Relaxed structures from a DFT study of V on Si's site at the Si core of the basal 90° Shockley partial in SiC (P63mc)

They can include metastable forms and reference structures, such as a clean host or a free molecule. Learned potentials proposed many of the starting structures, and made any amorphous part.

The defect in the dipole's cell (C448Si447V, charge -1, net moment 2 μB), relaxed in r2SCAN:
896
Lattice="19.5304 -20.1947 -1.4829 17.7455 20.1947 1.5496 0 0 12.3107" pbc="T T T"
C 7.013 -2.978 -0.083
Si 5.334 -2.253 -0.1
C 19.103 -17.97 -0.021
Si 20.898 -17.346 -0.026
C 20.983 -15.451 -0.004
C 15.687 -15.426 0
Si 17.457 -14.804 0.001
Si 22.774 -14.826 0
C 17.498 -12.909 0.019
C 22.814 -12.92 0.024
Si 15.733 -12.281 0.02
Si 21.04 -12.286 0.023
Si 26.389 -12.312 0.046
C 10.429 -10.416 0.028
C 15.736 -10.398 0.036
C 21.053 -10.389 0.04
Si 13.962 -9.782 0.037
Si 19.272 -9.76 0.042
Si 24.621 -9.744 0.047
C 8.649 -7.951 0.007
Si 10.421 -7.358 0.039
C 31.82 -5.329 0.034
Si 6.936 -4.852 -0.031
Si 28.198 -4.568 0.04
C 33.744 -2.815 0.007
C 28.206 -2.588 0.021
Si 31.973 -2.151 0
C 26.4 -10.395 0.05
C 13.942 -7.902 0.053
C 19.252 -7.863 0.058
C 24.62 -7.826 0.059
C 29.975 -7.827 0.052
Si 15.697 -7.26 0.06
Si 21.025 -7.228 0.061
Si 26.405 -7.171 0.06
C 10.414 -5.508 0.062
C 15.646 -5.376 0.082
C 20.972 -5.337 0.078
C 26.395 -5.248 0.069
Si 12.141 -4.82 0.084
Si 17.394 -4.728 0.084
Si 22.743 -4.687 0.081
C 12.085 -2.934 0.13
C 17.279 -2.835 0.104
C 22.628 -2.795 0.101
Si 15.484 -2.219 0.118
Si 20.801 -2.186 0.101
Si 26.279 -2.063 0.096
C 15.256 -0.334 0.145
C 20.583 -0.303 0.117
Si 18.776 0.324 0.115
Si 24.132 0.399 0.132
Si 10.322 -2.408 0.156
C 26.026 -0.172 0.191
Si 13.429 0.278 0.194
C 9.898 -0.574 0.452
C 8.31 -0.558 1.102
Si 7.892 -2.391 1.443
C 2.932 -0.317 1.42
Si 4.759 0.293 1.371
C 4.938 2.184 1.434
Si 6.777 2.768 1.44
Si 18.241 -17.334 1.521
C 23.656 -15.47 1.535
C 18.328 -15.441 1.537
Si 14.83 -14.779 1.542
Si 20.107 -14.812 1.538
Si 7.768 -7.35 1.539
C 7.781 -5.494 1.522
C 4.439 -2.875 1.451
Si 2.714 -2.213 1.457
Si 34.673 -2.185 1.542
C 29.715 -0.259 1.512
C 34.886 -0.292 1.516
Si 36.683 0.332 1.517
Si 31.425 0.378 1.494
C 31.585 2.27 1.53
Si 33.351 2.877 1.532
Si 28.174 3.011 1.532
C 6.82 4.677 1.495
Si 10.43 10.44 1.544
C 15.801 12.308 1.533
C 21.1 12.285 1.535
Si 17.585 12.932 1.53
Si 22.872 12.888 1.536
Si 12.246 12.971 1.531
C 17.646 14.824 1.511
C 22.91 14.765 1.513
Si 14.103 15.484 1.511
Si 19.436 15.453 1.505
C 19.557 17.35 1.475
Si 17.812 17.996 1.48
C 14.857 -12.894 1.558
C 20.151 -12.912 1.558
C 25.488 -12.944 1.577
Si 13.089 -12.276 1.559
Si 18.381 -12.284 1.561
Si 23.712 -12.293 1.568
C 13.088 -10.407 1.573
C 18.389 -10.394 1.577
C 23.726 -10.387 1.582
Si 11.313 -9.809 1.569
Si 16.613 -9.767 1.579
Si 21.943 -9.752 1.582
Si 27.292 -9.744 1.592
C 11.303 -7.945 1.579
C 16.589 -7.876 1.596
C 21.932 -7.847 1.597
C 27.299 -7.817 1.597
Si 13.055 -7.3 1.594
Si 18.353 -7.243 1.6
Si 23.712 -7.204 1.6
Si 29.084 -7.168 1.59
C 13.021 -5.425 1.619
C 18.297 -5.355 1.618
C 23.674 -5.304 1.613
C 29.101 -5.237 1.582
Si 9.544 -4.918 1.602
Si 14.754 -4.753 1.625
Si 20.057 -4.712 1.62
Si 30.939 -4.668 1.572
Si 25.458 -4.633 1.613
C 19.937 -2.82 1.637
C 31.028 -2.784 1.55
C 25.375 -2.728 1.63
Si 18.129 -2.202 1.642
Si 23.509 -2.15 1.635
Si 29.251 -2.052 1.563
Si 21.448 0.342 1.644
C 10.51 2.085 1.648
C 15.938 2.202 1.642
C 21.255 2.231 1.627
C 26.423 2.407 1.633
Si 12.304 2.769 1.644
Si 17.702 2.838 1.629
Si 22.995 2.878 1.627
C 12.237 4.672 1.602
C 17.614 4.727 1.603
C 22.922 4.764 1.6
C 28.174 4.873 1.561
Si 8.626 5.288 1.561
Si 14.021 5.332 1.599
Si 19.38 5.366 1.598
Si 24.668 5.433 1.591
Si 29.943 5.443 1.553
C 8.636 7.22 1.555
C 13.992 7.239 1.576
C 19.339 7.259 1.578
C 24.642 7.305 1.578
C 29.953 7.318 1.569
Si 12.204 7.865 1.569
Si 17.559 7.88 1.575
Si 22.87 7.895 1.576
Si 28.179 7.917 1.569
C 12.207 9.777 1.551
C 17.551 9.771 1.556
C 22.856 9.769 1.562
Si 15.777 10.407 1.551
Si 21.09 10.398 1.555
Si 26.398 10.38 1.567
C 9.559 -3.087 1.666
C 14.653 -2.86 1.655
Si 12.869 -2.261 1.678
C 17.922 -0.316 1.654
C 23.277 -0.27 1.657
Si 16.109 0.309 1.673
C 12.578 -0.378 1.759
Si 10.706 0.185 1.89
Si 26.681 0.577 1.857
Si 7.492 0.207 2.75
C 5.621 -0.359 2.881
Si 28.874 0.557 2.886
Si 6.936 -4.852 3.047
C 7.013 -2.978 2.995
Si 5.334 -2.253 2.978
C 32.268 -0.265 3.04
Si 2.072 0.321 2.969
C 7.685 2.106 2.97
C 2.241 2.214 2.991
Si 4.054 2.827 2.982
Si 5.929 5.334 3.036
C 20.291 14.808 3.048
Si 22.071 15.423 3.044
Si 16.78 15.466 3.047
C 16.901 17.362 3.025
C 19.104 -17.969 3.058
Si 20.899 -17.345 3.052
C 20.983 -15.45 3.074
C 15.688 -15.425 3.078
Si 17.459 -14.803 3.08
Si 22.774 -14.826 3.078
C 17.499 -12.908 3.097
C 22.815 -12.92 3.102
Si 15.734 -12.278 3.099
Si 21.04 -12.286 3.101
Si 26.389 -12.312 3.123
C 10.429 -10.415 3.106
C 15.736 -10.397 3.115
C 21.053 -10.39 3.117
C 26.4 -10.395 3.128
Si 13.962 -9.782 3.115
Si 19.272 -9.76 3.12
Si 24.62 -9.745 3.125
C 8.649 -7.95 3.084
C 13.942 -7.901 3.131
C 19.252 -7.863 3.136
C 24.618 -7.829 3.136
C 29.975 -7.826 3.131
Si 10.422 -7.358 3.117
Si 15.697 -7.26 3.138
Si 21.025 -7.228 3.139
Si 26.402 -7.173 3.137
C 10.414 -5.508 3.14
C 26.387 -5.253 3.146
C 31.82 -5.323 3.116
Si 28.186 -4.572 3.121
C 33.747 -2.816 3.088
C 28.176 -2.611 3.101
Si 31.979 -2.147 3.079
Si 34.046 0.347 3.059
C 34.207 2.239 3.07
C 29.011 2.409 3.074
Si 9.544 2.693 3.139
Si 30.767 2.943 3.07
C 9.527 4.627 3.118
C 14.935 4.71 3.143
C 20.275 4.739 3.139
C 25.542 4.84 3.135
C 30.813 4.82 3.09
Si 11.32 5.297 3.131
Si 16.71 5.353 3.138
Si 22.032 5.383 3.135
Si 27.301 5.467 3.101
C 11.31 7.22 3.11
C 16.671 7.252 3.117
C 21.995 7.27 3.117
C 27.293 7.331 3.109
Si 9.531 7.867 3.094
Si 14.885 7.873 3.112
Si 20.22 7.884 3.114
Si 25.52 7.914 3.114
C 9.538 9.789 3.083
C 14.883 9.771 3.094
C 20.207 9.769 3.097
C 25.511 9.776 3.107
Si 13.106 10.416 3.088
Si 18.439 10.404 3.092
Si 23.738 10.387 3.098
C 13.129 12.325 3.074
C 18.458 12.3 3.073
C 23.74 12.261 3.08
Si 14.921 12.944 3.07
Si 20.235 12.919 3.07
C 14.98 14.838 3.053
C 15.646 -5.376 3.16
C 20.972 -5.336 3.154
Si 12.141 -4.82 3.161
Si 17.394 -4.728 3.161
Si 22.744 -4.687 3.156
C 12.086 -2.934 3.207
C 17.279 -2.835 3.18
C 22.63 -2.793 3.17
Si 10.322 -2.408 3.233
Si 15.483 -2.219 3.195
Si 20.802 -2.185 3.173
Si 26.241 -2.071 3.186
C 15.255 -0.334 3.22
C 20.59 -0.301 3.179
Si 18.778 0.324 3.184
Si 24.067 0.373 3.232
C 13.245 2.17 3.195
C 18.606 2.216 3.169
C 23.866 2.263 3.173
Si 15.02 2.818 3.176
Si 20.359 2.852 3.162
Si 25.57 2.979 3.165
C 25.861 -0.22 3.322
Si 13.429 0.278 3.27
C 9.899 -0.574 3.529
C 8.311 -0.558 4.18
Si 4.759 0.293 4.449
C 4.439 -2.875 4.529
Si 7.892 -2.391 4.521
Si 2.715 -2.213 4.535
C 2.933 -0.317 4.499
C 29.62 -0.183 4.481
C 4.938 2.185 4.512
Si 6.777 2.768 4.518
C 18.009 19.892 4.538
Si 18.24 -17.335 4.6
C 23.656 -15.47 4.613
C 18.327 -15.441 4.616
Si 14.828 -14.781 4.62
Si 20.107 -14.813 4.617
C 14.856 -12.895 4.636
C 20.151 -12.913 4.636
Si 13.089 -12.276 4.638
Si 18.381 -12.284 4.639
Si 23.712 -12.294 4.646
Si 11.313 -9.809 4.648
Si 7.768 -7.35 4.617
C 7.781 -5.494 4.6
Si 30.927 -4.656 4.649
C 31.002 -2.758 4.626
Si 34.673 -2.184 4.621
Si 29.21 -2.038 4.608
C 34.89 -0.292 4.601
Si 36.685 0.333 4.599
Si 31.412 0.385 4.554
C 31.586 2.276 4.606
Si 33.356 2.879 4.611
Si 28.167 3.022 4.622
C 6.82 4.677 4.573
C 28.175 4.873 4.634
Si 8.626 5.288 4.639
Si 29.946 5.448 4.631
C 8.636 7.22 4.632
C 29.953 7.321 4.646
Si 12.204 7.865 4.646
Si 28.178 7.92 4.648
C 12.207 9.777 4.629
C 17.551 9.771 4.634
C 22.855 9.769 4.639
Si 10.43 10.44 4.622
Si 15.777 10.408 4.629
Si 21.089 10.398 4.633
Si 26.398 10.381 4.645
C 15.801 12.309 4.612
C 21.1 12.285 4.613
Si 17.585 12.932 4.608
Si 22.872 12.888 4.614
Si 12.245 12.974 4.611
C 17.647 14.824 4.589
C 22.91 14.765 4.591
Si 14.104 15.485 4.59
Si 19.436 15.453 4.583
C 19.558 17.35 4.554
Si 17.813 17.996 4.559
C 25.488 -12.944 4.655
C 13.088 -10.407 4.651
C 18.389 -10.394 4.655
C 23.726 -10.388 4.66
Si 16.613 -9.767 4.657
Si 21.942 -9.753 4.66
Si 27.292 -9.744 4.67
C 11.303 -7.945 4.657
C 16.589 -7.875 4.674
C 21.929 -7.85 4.675
C 27.298 -7.817 4.674
Si 13.055 -7.3 4.672
Si 18.353 -7.243 4.678
Si 23.708 -7.207 4.678
Si 29.082 -7.167 4.669
C 13.021 -5.425 4.696
C 18.297 -5.354 4.696
C 23.667 -5.309 4.691
C 29.096 -5.237 4.66
Si 9.544 -4.918 4.68
Si 14.754 -4.753 4.703
Si 20.057 -4.712 4.696
Si 25.448 -4.642 4.693
C 9.559 -3.087 4.744
C 14.654 -2.859 4.733
C 19.937 -2.819 4.711
C 25.351 -2.746 4.715
Si 18.129 -2.201 4.718
Si 23.49 -2.152 4.717
C 17.921 -0.315 4.726
C 23.21 -0.276 4.747
Si 16.108 0.309 4.747
Si 21.417 0.34 4.727
C 10.51 2.085 4.725
C 15.937 2.202 4.719
C 21.244 2.232 4.705
C 26.427 2.392 4.704
Si 12.304 2.769 4.722
Si 17.701 2.837 4.705
Si 22.984 2.879 4.703
C 12.237 4.672 4.679
C 17.613 4.726 4.68
C 22.917 4.765 4.677
Si 14.021 5.331 4.677
Si 19.379 5.366 4.675
Si 24.662 5.436 4.669
C 13.992 7.239 4.654
C 19.338 7.259 4.656
C 24.64 7.307 4.655
Si 17.559 7.88 4.653
Si 22.868 7.897 4.653
Si 12.87 -2.261 4.756
C 12.579 -0.378 4.837
Si 26.625 0.545 4.925
Si 10.707 0.185 4.968
Si 7.492 0.207 5.828
C 5.621 -0.359 5.958
Si 2.073 0.322 6.048
Si 28.812 0.553 5.975
C 7.685 2.106 6.047
C 19.101 -17.97 6.136
Si 20.897 -17.346 6.13
Si 6.936 -4.852 6.124
C 7.013 -2.978 6.073
Si 5.335 -2.253 6.056
C 32.233 -0.262 6.109
Si 34.029 0.348 6.132
C 2.241 2.214 6.069
C 34.203 2.239 6.149
C 29.001 2.403 6.148
Si 4.054 2.827 6.06
Si 5.929 5.334 6.114
Si 14.921 12.945 6.148
Si 20.235 12.92 6.148
C 14.98 14.839 6.132
C 20.291 14.808 6.126
Si 22.071 15.423 6.122
Si 16.78 15.466 6.126
C 16.901 17.362 6.104
C 20.982 -15.451 6.152
C 15.685 -15.427 6.156
Si 17.457 -14.805 6.158
Si 22.774 -14.827 6.156
C 17.498 -12.909 6.175
C 22.814 -12.921 6.179
Si 15.733 -12.28 6.178
Si 21.04 -12.287 6.179
Si 26.389 -12.313 6.201
C 10.429 -10.416 6.183
C 15.736 -10.398 6.193
C 21.052 -10.391 6.195
C 26.399 -10.395 6.206
Si 13.962 -9.782 6.193
Si 19.272 -9.761 6.198
Si 24.619 -9.746 6.202
C 8.649 -7.951 6.162
C 13.942 -7.901 6.209
C 19.251 -7.863 6.214
C 24.616 -7.83 6.214
C 29.975 -7.826 6.208
Si 10.422 -7.358 6.195
Si 15.697 -7.26 6.216
Si 21.023 -7.229 6.217
Si 26.401 -7.174 6.215
C 10.414 -5.508 6.218
C 15.647 -5.375 6.238
C 20.969 -5.338 6.232
C 26.384 -5.257 6.224
C 31.815 -5.317 6.191
Si 12.141 -4.82 6.239
Si 17.395 -4.727 6.239
Si 22.739 -4.691 6.234
Si 28.181 -4.568 6.195
C 33.738 -2.811 6.163
C 28.166 -2.598 6.17
Si 31.965 -2.145 6.157
C 18.6 2.216 6.247
C 23.855 2.264 6.244
Si 9.544 2.692 6.216
Si 20.351 2.853 6.239
Si 30.76 2.939 6.151
Si 25.562 2.973 6.236
C 9.528 4.626 6.196
C 14.935 4.71 6.221
C 20.272 4.74 6.217
C 25.539 4.837 6.206
C 30.809 4.816 6.167
Si 11.32 5.297 6.209
Si 16.71 5.353 6.216
Si 22.028 5.385 6.212
Si 27.298 5.464 6.181
C 11.31 7.22 6.187
C 16.671 7.252 6.195
C 21.993 7.271 6.194
C 27.292 7.328 6.185
Si 9.531 7.867 6.172
Si 14.885 7.873 6.19
Si 20.219 7.885 6.192
Si 25.519 7.915 6.19
C 9.537 9.789 6.161
C 14.883 9.771 6.171
C 20.207 9.769 6.175
C 25.511 9.777 6.184
Si 13.106 10.416 6.166
Si 18.438 10.404 6.17
Si 23.738 10.387 6.176
C 13.129 12.326 6.152
C 18.458 12.3 6.15
C 23.74 12.261 6.158
C 12.086 -2.934 6.285
C 17.281 -2.834 6.258
C 22.618 -2.799 6.251
Si 10.322 -2.408 6.311
Si 15.485 -2.219 6.273
Si 20.793 -2.184 6.252
Si 26.215 -2.07 6.26
C 15.258 -0.333 6.298
C 20.562 -0.302 6.26
Si 13.43 0.278 6.348
Si 18.765 0.324 6.264
Si 24.019 0.37 6.303
C 13.246 2.17 6.273
Si 15.02 2.818 6.255
C 25.789 -0.227 6.38
C 9.899 -0.574 6.607
C 8.311 -0.558 7.257
C 29.595 -0.184 7.546
Si 4.759 0.293 7.526
C 4.439 -2.875 7.607
Si 7.892 -2.391 7.598
Si 2.715 -2.213 7.613
C 2.934 -0.317 7.577
Si 31.387 0.381 7.639
C 4.938 2.184 7.59
Si 6.777 2.768 7.596
C 19.558 17.35 7.632
Si 17.813 17.996 7.637
C 18.01 19.892 7.618
Si 18.236 -17.335 7.678
C 23.656 -15.471 7.69
C 18.325 -15.442 7.694
Si 14.823 -14.785 7.699
Si 20.106 -14.813 7.695
C 14.854 -12.898 7.713
C 20.15 -12.913 7.714
C 25.488 -12.944 7.733
Si 13.087 -12.279 7.717
Si 18.38 -12.285 7.717
Si 23.711 -12.294 7.723
C 13.087 -10.409 7.728
C 18.388 -10.395 7.733
C 23.725 -10.388 7.738
Si 11.313 -9.81 7.725
Si 16.612 -9.767 7.735
Si 21.942 -9.754 7.738
Si 27.292 -9.744 7.748
C 11.303 -7.946 7.734
Si 7.768 -7.351 7.695
Si 13.055 -7.3 7.749
Si 29.081 -7.167 7.745
C 7.781 -5.494 7.678
C 29.093 -5.237 7.734
Si 30.924 -4.655 7.727
C 30.996 -2.758 7.705
Si 34.668 -2.184 7.697
Si 29.2 -2.034 7.68
C 34.877 -0.291 7.674
Si 36.679 0.333 7.674
C 31.579 2.272 7.684
Si 33.349 2.877 7.691
Si 28.157 3.01 7.706
C 6.82 4.677 7.651
C 28.172 4.865 7.711
Si 8.626 5.288 7.716
Si 24.66 5.439 7.742
Si 29.942 5.443 7.712
C 8.636 7.22 7.71
C 13.992 7.239 7.732
C 19.339 7.259 7.734
C 24.639 7.309 7.73
C 29.952 7.317 7.724
Si 12.204 7.864 7.724
Si 17.559 7.88 7.731
Si 22.868 7.897 7.731
Si 28.178 7.917 7.726
C 12.207 9.777 7.707
C 17.551 9.771 7.712
C 22.855 9.77 7.717
Si 10.43 10.44 7.699
Si 15.777 10.408 7.707
Si 21.089 10.398 7.711
Si 26.398 10.379 7.723
C 15.802 12.308 7.689
C 21.1 12.285 7.691
Si 17.585 12.932 7.686
Si 22.872 12.888 7.692
Si 12.243 12.977 7.687
C 17.647 14.824 7.667
C 22.91 14.765 7.669
Si 14.1 15.487 7.667
Si 19.436 15.453 7.661
C 16.589 -7.876 7.752
C 21.928 -7.85 7.753
C 27.297 -7.818 7.752
Si 18.353 -7.243 7.756
Si 23.707 -7.208 7.755
C 13.021 -5.425 7.774
C 18.297 -5.354 7.774
C 23.664 -5.311 7.77
Si 9.544 -4.918 7.758
Si 14.754 -4.753 7.781
Si 20.057 -4.711 7.776
Si 25.444 -4.645 7.769
C 9.559 -3.087 7.822
C 14.654 -2.859 7.81
C 19.938 -2.818 7.794
C 25.34 -2.753 7.791
Si 12.87 -2.261 7.833
Si 18.129 -2.2 7.799
Si 23.479 -2.151 7.794
C 17.922 -0.315 7.811
C 23.168 -0.279 7.818
Si 16.109 0.309 7.829
Si 21.396 0.34 7.802
C 10.51 2.085 7.803
C 15.937 2.202 7.798
C 21.236 2.233 7.78
C 26.414 2.393 7.77
Si 12.305 2.769 7.8
Si 17.701 2.837 7.785
Si 22.976 2.882 7.775
C 12.237 4.672 7.757
C 17.614 4.726 7.759
C 22.914 4.767 7.752
Si 14.021 5.331 7.755
Si 19.379 5.366 7.754
C 12.58 -0.377 7.915
Si 26.591 0.53 7.941
Si 10.707 0.185 8.046
Si 7.493 0.207 8.905
C 5.621 -0.359 9.036
Si 5.335 -2.253 9.133
Si 2.072 0.321 9.124
Si 28.77 0.528 9.092
C 7.685 2.106 9.125
C 2.24 2.213 9.146
Si 4.053 2.827 9.137
C 19.101 -17.97 9.212
Si 20.897 -17.346 9.207
C 20.982 -15.451 9.229
C 15.683 -15.429 9.234
Si 17.455 -14.806 9.236
Si 22.774 -14.827 9.233
C 8.649 -7.951 9.24
Si 6.936 -4.852 9.202
C 7.013 -2.979 9.15
C 33.738 -2.812 9.239
C 28.157 -2.61 9.238
Si 31.965 -2.145 9.236
C 32.226 -0.261 9.191
Si 34.022 0.347 9.211
C 34.198 2.238 9.228
C 28.992 2.384 9.224
Si 30.747 2.929 9.23
C 30.805 4.809 9.246
Si 5.929 5.333 9.191
Si 9.531 7.867 9.249
C 9.537 9.788 9.238
C 14.883 9.771 9.249
Si 13.106 10.417 9.243
Si 18.439 10.404 9.248
C 13.129 12.326 9.227
C 18.459 12.3 9.228
C 23.74 12.26 9.236
Si 14.921 12.945 9.225
Si 20.235 12.919 9.226
C 14.978 14.84 9.208
C 20.291 14.808 9.204
Si 22.072 15.423 9.199
Si 16.779 15.467 9.202
C 16.898 17.363 9.18
C 17.497 -12.91 9.253
C 22.814 -12.921 9.257
Si 15.732 -12.282 9.255
Si 21.04 -12.286 9.257
Si 26.389 -12.313 9.279
C 10.429 -10.417 9.261
C 15.735 -10.399 9.27
C 21.052 -10.39 9.273
C 26.399 -10.395 9.283
Si 13.962 -9.783 9.27
Si 19.272 -9.76 9.275
Si 24.619 -9.746 9.28
C 13.942 -7.902 9.286
C 19.252 -7.863 9.292
C 24.616 -7.83 9.292
C 29.974 -7.826 9.285
Si 10.422 -7.358 9.272
Si 15.697 -7.26 9.293
Si 21.024 -7.228 9.294
Si 26.4 -7.174 9.293
C 10.414 -5.508 9.295
C 15.646 -5.375 9.315
C 20.971 -5.336 9.311
C 26.382 -5.256 9.302
C 31.817 -5.322 9.265
Si 12.141 -4.82 9.317
Si 17.395 -4.727 9.317
Si 22.742 -4.688 9.315
Si 28.177 -4.571 9.268
C 17.28 -2.834 9.337
C 22.625 -2.794 9.338
Si 20.798 -2.183 9.336
Si 26.212 -2.069 9.323
C 18.603 2.216 9.328
C 23.846 2.267 9.312
Si 9.544 2.692 9.294
Si 15.02 2.818 9.333
Si 20.356 2.852 9.32
Si 25.55 2.989 9.296
C 9.528 4.626 9.273
C 14.935 4.71 9.299
C 20.274 4.739 9.297
C 25.535 4.847 9.277
Si 11.32 5.297 9.287
Si 16.71 5.353 9.294
Si 22.031 5.384 9.291
Si 27.301 5.457 9.261
C 11.31 7.22 9.265
C 16.671 7.252 9.273
C 21.995 7.271 9.273
C 27.293 7.325 9.263
Si 14.885 7.873 9.268
Si 20.22 7.884 9.27
Si 25.52 7.911 9.268
C 20.207 9.769 9.253
C 25.511 9.774 9.262
Si 23.739 10.386 9.254
C 12.086 -2.934 9.363
Si 10.322 -2.408 9.389
Si 15.484 -2.219 9.351
C 15.257 -0.334 9.378
C 20.577 -0.3 9.355
C 25.727 -0.238 9.386
Si 13.43 0.278 9.427
Si 18.772 0.324 9.351
Si 23.993 0.373 9.354
C 13.246 2.17 9.351
C 9.899 -0.574 9.685
C 8.311 -0.558 10.335
C 29.633 -0.258 10.55
Si 4.759 0.293 10.604
C 4.439 -2.875 10.684
Si 7.892 -2.391 10.676
Si 2.714 -2.213 10.69
Si 29.228 -2.063 10.726
C 2.933 -0.318 10.653
C 34.881 -0.293 10.748
Si 36.68 0.332 10.75
Si 31.375 0.386 10.73
C 4.938 2.184 10.667
Si 6.777 2.768 10.673
C 6.82 4.677 10.728
C 17.647 14.824 10.744
C 22.91 14.764 10.747
Si 14.1 15.487 10.743
Si 19.436 15.453 10.738
C 19.557 17.35 10.709
Si 17.811 17.996 10.713
C 18.008 19.892 10.692
Si 18.238 -17.336 10.754
C 23.656 -15.471 10.768
C 18.326 -15.442 10.77
Si 14.819 -14.79 10.776
Si 20.106 -14.813 10.771
C 14.853 -12.9 10.791
C 20.15 -12.913 10.792
C 25.488 -12.944 10.81
Si 13.088 -12.279 10.792
Si 18.38 -12.285 10.794
Si 23.712 -12.293 10.801
C 13.087 -10.408 10.805
C 18.389 -10.394 10.81
C 23.726 -10.388 10.816
Si 11.313 -9.81 10.802
Si 16.613 -9.767 10.812
Si 21.943 -9.752 10.815
Si 27.292 -9.744 10.825
C 11.303 -7.946 10.812
C 16.589 -7.876 10.829
C 21.931 -7.848 10.831
C 27.298 -7.817 10.829
Si 7.768 -7.351 10.772
Si 13.055 -7.3 10.827
Si 18.353 -7.243 10.833
Si 23.711 -7.204 10.833
Si 29.082 -7.167 10.822
C 7.781 -5.494 10.755
C 23.671 -5.305 10.849
C 29.098 -5.236 10.81
Si 9.544 -4.918 10.835
Si 30.934 -4.666 10.804
C 31.015 -2.778 10.782
Si 34.67 -2.185 10.773
Si 26.593 0.57 10.807
C 31.57 2.27 10.765
C 26.392 2.42 10.825
Si 33.342 2.875 10.77
Si 28.161 2.968 10.799
C 12.237 4.672 10.835
C 17.614 4.727 10.837
C 22.92 4.765 10.833
C 28.172 4.851 10.788
Si 8.626 5.288 10.794
Si 14.021 5.331 10.832
Si 19.38 5.366 10.832
Si 24.667 5.433 10.824
Si 29.937 5.433 10.791
C 8.636 7.22 10.788
C 13.992 7.239 10.81
C 19.339 7.259 10.812
C 24.642 7.305 10.811
C 29.951 7.312 10.802
Si 12.204 7.865 10.801
Si 17.559 7.88 10.808
Si 22.87 7.895 10.809
Si 28.179 7.915 10.803
C 12.207 9.777 10.784
C 17.551 9.771 10.79
C 22.856 9.768 10.795
Si 10.43 10.44 10.777
Si 15.777 10.408 10.784
Si 21.09 10.398 10.788
Si 26.399 10.379 10.8
C 15.802 12.309 10.766
C 21.101 12.285 10.769
Si 17.585 12.932 10.763
Si 22.873 12.887 10.769
Si 12.244 12.974 10.763
C 13.021 -5.425 10.851
C 18.297 -5.354 10.852
Si 14.754 -4.753 10.859
Si 20.057 -4.712 10.854
Si 25.454 -4.635 10.851
C 9.559 -3.087 10.899
C 14.653 -2.86 10.888
C 19.937 -2.819 10.873
C 25.365 -2.732 10.88
Si 12.87 -2.261 10.911
Si 18.129 -2.201 10.877
Si 23.499 -2.147 10.879
C 17.921 -0.316 10.891
C 23.236 -0.27 10.925
Si 16.109 0.309 10.907
Si 21.429 0.342 10.899
C 10.51 2.085 10.881
C 15.938 2.202 10.877
C 21.249 2.232 10.864
Si 12.304 2.769 10.877
Si 17.702 2.838 10.864
Si 22.99 2.881 10.855
C 12.579 -0.378 10.993
Si 10.707 0.185 11.124
Si 7.492 0.207 11.983
C 5.621 -0.359 12.113
Si 2.072 0.321 12.202
V 28.606 0.257 12.179
C 7.685 2.106 12.203
C 2.24 2.213 12.223
Si 4.054 2.827 12.215
C 32.243 -0.267 12.262
Si 34.031 0.345 12.285
C 34.202 2.237 12.303
C 28.968 2.351 12.319
Si 30.714 2.902 12.311
C 30.802 4.799 12.325
Si 5.929 5.334 12.269
Si 27.307 5.459 12.333
C 11.31 7.22 12.342
C 27.294 7.326 12.34
Si 9.531 7.867 12.327
Si 14.885 7.873 12.345
Si 20.221 7.884 12.348
Si 25.522 7.911 12.346
C 9.537 9.789 12.316
C 14.883 9.771 12.326
C 20.207 9.768 12.33
C 25.511 9.774 12.34
Si 13.106 10.416 12.32
Si 18.439 10.404 12.325
Si 23.739 10.386 12.331
C 13.129 12.325 12.304
C 18.459 12.3 12.305
C 23.74 12.26 12.313
Si 14.921 12.945 12.302
Si 20.235 12.919 12.303
C 14.979 14.839 12.284
C 20.291 14.808 12.281
Si 22.071 15.423 12.277
Si 16.779 15.466 12.28
C 16.899 17.363 12.257
C 13.245 2.17 12.429
C 18.607 2.216 12.405
C 23.874 2.271 12.4
Si 9.544 2.693 12.372
Si 15.02 2.818 12.41
Si 20.361 2.853 12.398
Si 25.578 2.975 12.386
C 9.527 4.627 12.351
C 14.935 4.71 12.377
C 20.276 4.739 12.375
C 25.547 4.838 12.365
Si 11.32 5.297 12.364
Si 16.71 5.353 12.371
Si 22.033 5.383 12.369
C 16.671 7.252 12.35
C 21.995 7.27 12.351
C 18.009 19.892 13.769
